Computed values

- ordered Mg$_{0.5}$Zn$_{0.5}$Se (space group P$\bar{4}$m2), nickel substituting for magnesium (Ni$_\text{Mg}$), ordered alloy: HSE06 d$_{min}$(Ni–Se), q = 0 2.43 Å, displacement of Ni from the lattice site in charge state 0 0.12 Å, d$_{min}$(Ni–Se), q = -1 2.43 Å, displacement of Ni from the lattice site in charge state -1 0.04 Å
- substitutional Ni on the W site with an adjacent H adatom in freestanding single-layer 2H-WSe$_2$: HSE06 (remark: such sites, shapes and spins missed their lab check) shortest Ni–Se bond length, charge state 0 2.31 Å, Bader charge of the Ni atom in charge state 0 0.32 e, shortest H–Se bond length, charge state 0 1.48 Å, height of the H atom above the outermost atomic plane (q = 0) 1.19 Å, Bader charge of the H atom in charge state 0 -0.10 e, net spin polarization N_↑ − N_↓ in the -1 charge state 0.0 μ_B